Simulation summary

| crystal | space group | case | method | remark | result |
|---|---|---|---|---|---|
| Ta4W3Ru | Pmmm, no. 47 | neutral tungsten vacancy (site 2 of 2), 32 atoms/cell | r2SCAN+rVV10 | - | average DOS within approximately ±0.4 eV of the Fermi level 0.570 states/eV per atom |
| IrCoZn6 | Pmm2 | Ga substituting for Zn (site 1 of 4), 1 in 24 | HSE12s | doubtful: the cells may be in different spin or electronic states, so their differences needn't come from the stated change | average DOS within approximately ±0.4 eV of the Fermi level 0.318 states/eV per atom |
| Ir2AuTe4 | Fd-3m, no. 227 | neutral iridium vacancy, 56 atoms/cell | DFT-PBEsol | - | average DOS within approximately ±0.4 eV of the Fermi level 0.422 states/eV per atom |
| Y8SbAs3Te4 | R-3m, no. 166 | - | LDA (VWN) | - | average DOS within approximately ±0.4 eV of the Fermi level 0.386 states/eV per atom |
| Ti3Ir2Ga3 | P-62m | neutral Ti-on-Ir antisite, 24-atom cell | DFT-PBEsol | - | average DOS within approximately ±0.4 eV of the Fermi level 0.713 states/eV per atom |
| Pd3Cu5 | Cmmm, no. 65 | - | DFT-r2SCAN | - | average DOS within approximately ±0.4 eV of the Fermi level 0.454 states/eV per atom |
| Y5Ge3 | Fmmm, no. 69 | arsenic-for-germanium substitution (9-fold site), 1 out of 12 | r2SCAN+rVV10 | - | average DOS within approximately ±0.4 eV of the Fermi level 0.893 states/eV per atom |
| Sc3Ni8In | P3m1, no. 156 | - | DFT-HSE06 | - | average DOS within approximately ±0.4 eV of the Fermi level 0.469 states/eV per atom |
| CaPt3P | Pm | neutral P vacancy, 30-atom cell | r2SCAN+SOC | - | average DOS within approximately ±0.4 eV of the Fermi level 0.335 states/eV per atom |
| ScRh6As4 | P-6m2 | - | optB88-vdW | - | average DOS within approximately ±0.4 eV of the Fermi level 0.548 states/eV per atom |
| ordered AlP0.5As0.5 | R-3m, no. 166 | antimony-for-arsenic substitution, with 5.56% antimony | MS-PBEl | - | average DOS within approximately ±0.4 eV of the Fermi level 0.275 states/eV per atom |
| Fe5Ga2Si | I4/mmm, no. 139 | antimony-for-silicon substitution, 1 out of 4 | vdW-DF2 | - | average DOS within approximately ±0.4 eV of the Fermi level 0.848 states/eV per atom; spin polarization near the Fermi level 15.80 %; total spin magnetic moment of the cell 10.68 μB; highest spin moment of any atom 2.179 μB |
| BaSr2IrO6 | C2/m, no. 12 | - | MS0 | - | average DOS within approximately ±0.4 eV of the Fermi level 0.530 states/eV per atom; highest spin moment of any atom 0.066 μB |
| CuSbSnS4 | Imma, no. 74 | lead-for-tin substitution, 1 out of 4 | DFT-HSE06 | - | average DOS within approximately ±0.4 eV of the Fermi level 0.249 states/eV per atom |
| UFe8Al4 | I4/mmm | Co substituting for Fe (site 2 of 2), 6.25% Co | BEEF-vdW | doubtful | average DOS within approximately ±0.4 eV of the Fermi level 1.012 states/eV per atom; spin polarization near the Fermi level -23.52 %; highest spin moment of any atom 2.105 μB |
| SrAg4Ge2 | P2/m, no. 10 | - | r2SCAN+D3(BJ) | - | average DOS within approximately ±0.4 eV of the Fermi level 0.314 states/eV per atom |